Computed values

With HSE06, we obtain for Ba₂V₃HP₆O₂₂ in #2 a calculated lowest direct bandgap of 3.17 eV.
With r2SCAN+rVV10, we obtain for K₄La₃NpS₈ in #166 a Np–S nearest-neighbor distance of 2.85 Å, a La–S nearest-neighbor distance of 2.90 Å and a K–S nearest-neighbor distance of 3.21 Å.
Calculations on LaRhCuGaSn in #129 with r2SCAN yield a density of states at the Fermi level of 0.50 per eV per atom.
Calculations on Mg2NiF6 in P42/mnm with r2SCAN+U yield a net magnetization of 0.00 Bohr magnetons per atom.
With r2SCAN, we obtain for AcAu₃Si in #107 an Im ε_inter at ħω = 0.5 eV of 23, an Im ε_inter at ħω = 0.75 eV of 26, an Im ε_inter at ħω = 1 eV of 31, an Im ε_inter at ħω = 1.25 eV of 31, an Im ε_inter at ħω = 1.5 eV of 47 and an Im ε_inter at ħω = 2 eV of 14.
With r2SCAN, we obtain for Ba₁₂SrCa₃Ru₈O₃₆ in #164 an energy separation to the next valence band of the same spin of 0.04 eV.
Calculations on CsBS3O11 in P21/c with HSE06 yield a calculated energy band gap of 7.94 eV.
Calculations on Fr₂Hg₃Cl₈ in #8 with r2SCAN+rVV10 yield an average volume of francium atoms by Bader partitioning of 42.7 Å^3, an average volume of mercury atoms by Bader partitioning of 24.0 Å^3 and an average volume of chlorine atoms by Bader partitioning of 31.4 Å^3.
With r2SCAN, we obtain for SrFeCoGe₂ in #119 a principal EFG component V_zz at the Sr site of -3.10 ×10²¹ V/m², a η_Q(Sr) of 0.52, an unsigned quadrupole coupling constant (QCC) of Sr of 22.8 MHz, a highest nuclear quadrupole resonance frequency of strontium of 3.72 MHz, a principal EFG component V_zz at the Fe site of -1.87 ×10²¹ V/m² and a η_Q(Fe) of 0.43.
Calculations on La4Ru2Sn in Cc with r2SCAN yield a Fermi-level DOS projected onto La 5d orbitals (per eV per La atom) of 0.28, a Fermi-level DOS projected onto La 4f orbitals (per eV per La atom) of 0.029, a Fermi-level DOS projected onto Ru 4d orbitals (per eV per Ru atom) of 0.18, a Fermi-level DOS projected onto Sn 5s orbitals (per eV per Sn atom) of 0.012 and a Fermi-level DOS projected onto Sn 5p orbitals (per eV per Sn atom) of 0.27.
With r2SCAN+rVV10, we obtain for Sr₅MnS₆ in #12 a principal EFG component V_zz at the Mn site of -0.58 ×10²¹ V/m², a η_Q(Mn) of 0.23, an unsigned quadrupole coupling constant (QCC) of Mn of 4.66 MHz and a highest nuclear quadrupole resonance frequency of manganese of 1.38 MHz.
With r2SCAN, we obtain for LaMnC₂ in #38 a CIELAB lightness of 73, a CIELAB a* (+ red, − green) of 0.00, a CIELAB yellow-blue coordinate b* of 5 and a CIE 1976 a,b chroma of 5.
With r2SCAN+rVV10, we obtain for Mn₂CrTiTe₆ in #146 a ρλ product along the least favorable axis of 54.9 ×10⁻¹⁶ Ω m² and a current spin polarization of 78 %.
With r2SCAN, we obtain for ZrTi₅Zn₄ in #123 a spectral reflectance R(λ) at 450 nm of 55 %, a spectral reflectance R(λ) at 550 nm of 55 %, a spectral reflectance R(λ) at 633 nm of 57 % and a spectral reflectance R(λ) at 650 nm of 58 %.
With r2SCAN, we obtain for MnNi₂Al₅ in #139 a width of the photon-energy range with hyperbolic dispersion of 0.00 eV and a ⟨ε_2^inter⟩ (800–2500 nm) of 29.
Calculations on Tl₂UCl₆ in #14 with r2SCAN+U yield a conduction-band density-of-states effective mass of 20 mₑ, an electron effective density of states (Nc) at 300 K of 2.3e+21 cm⁻³, a CB1–CB2 separation within the CBM spin channel of 0.00 eV, an energy separation to the opposite-spin conduction band minimum of 0.88 eV, a hole effective mass m_p* of 25 mₑ and a hole DOS effective mass of 7.2 mₑ.
With r2SCAN, we obtain for Zr₆TaRh₅ in #71 a volume-specific absorption cross-section σ_abs/V of a small sphere in H₂O (400–700 nm) of 15 μm²/μm³ and a volume-specific absorption cross-section σ_abs/V of a small sphere in H₂O (700–1350 nm) of 3.8 μm²/μm³.
With r2SCAN+rVV10, we obtain for C₆H₁₇AsN₂O₅ in #2 a conduction-band density-of-states effective mass of 0.87 mₑ, an electron effective density of states (Nc) at 300 K of 2e+19 cm⁻³, an energy separation between the two lowest conduction bands of 0.78 eV, a hole effective mass m_p* of 18 mₑ, a hole DOS effective mass of 14 mₑ and an effective DOS N_v (T = 300 K) of 1.3e+21 cm⁻³.
Calculations on Na₂CeSnBr₈ in #10 with r2SCAN+rVV10 yield a volume magnetization μ_0M of 0.024 T and an electron spin polarisation at ε_F of 59 %.
Calculations on Li₃Y₂BiSe₆ in #12 with r2SCAN shifted to the HSE06 gap yield an optical absorption edge at 1 μm⁻¹ (direct transitions only) of 3.38 eV, a calculated energy difference ΔE (absorption onset minus band gap) of 0.48 eV, an optical absorption edge at 10 μm⁻¹ (direct transitions only) of 3.48 eV, an α at 589 nm (direct transitions only) of 0.00 per μm and an ideal PCE at 0.5 μm absorber thickness (direct transitions only) of 1.6 %.
Calculations on ThZnPN in R-3m with HSE06 yield a calculated lowest direct bandgap of 1.88 eV, a calculated SOC-corrected band gap of 1.76 eV and a calculated direct gap E_g,dir with spin-orbit coupling included of 1.83 eV.
Calculations on Sr2PdAgP2 in P-6m2 with r2SCAN yield a bulk modulus K of 70 GPa.
Calculations on CaAg₄Bi in #216 with r2SCAN yield a shear modulus G of 24.0 GPa, an elastic modulus (E) of 64.8 GPa, a Poisson ratio (ν) of 0.35, a theoretical density of 8.76 g/cc, a B of 71.6 GPa and a universal anisotropy index A^U of 0.18.
Calculations on Cs₂Zn₃SiAs₄ in #21 with r2SCAN+rVV10 shifted to the HSE06 gap yield a calculated energy difference ΔE (absorption onset minus band gap) of 1.13 eV, an optical absorption edge at 10 μm⁻¹ (direct transitions only) of 2.70 eV, an α at 589 nm (direct transitions only) of 1.8 per μm and an ideal PCE at 0.5 μm absorber thickness (direct transitions only) of 11.7 %.
Calculations on Fe₃NbV₂(PO₄)₆ in #146 with r2SCAN+U shifted to the HSE06 gap yield a long-wavelength refractive index of 1.90, an electronic part of the relative permittivity (ε_el) of 3.59, a refractive index at 589 nm of 1.75, a long-wavelength birefringence of 0.205, a birefringence at 589 nm of 0.378 and an optical absorption edge at 1 μm⁻¹ (direct transitions only) of 1.76 eV.
With r2SCAN+U shifted to the HSE06 gap, we obtain for CdCo₂F₆ in #162 a RI at 589 nm (polarization ⊥ c) of 1.57 and a n (E ∥ c, λ = 589 nm) of 1.54.
With r2SCAN, we obtain for ScHfFe₄ in #216 an Im ε_inter at ħω = 0.5 eV of 34, an Im ε_inter at ħω = 0.75 eV of 46, an Im ε_inter at ħω = 1 eV of 56, an Im ε_inter at ħω = 1.25 eV of 33, an Im ε_inter at ħω = 1.5 eV of 30 and an Im ε_inter at ħω = 2 eV of 31.
With HSE06, we obtain for MgCuAu₃ in #15 a calculated energy band gap of 0.00 eV.
Calculations on Li₂PdPtH₆ in #148 with r2SCAN yield a density of states at the Fermi level of 0.11 per eV per atom.
Calculations on CeClF₂ in #63 with r2SCAN+U yield a hole effective mass along the a axis of 28 mₑ and an effective mass of holes in the c direction of 30 mₑ.
Calculations on TlSrMnI5 in C2/c with r2SCAN+U+rVV10 yield an E_f of -1.16 eV atom⁻¹.
Calculations on Sr₃PtSn₂ in #62 with r2SCAN yield a Pt–Sn nearest-neighbor distance of 2.73 Å and a Sr–Pt nearest-neighbor distance of 3.21 Å.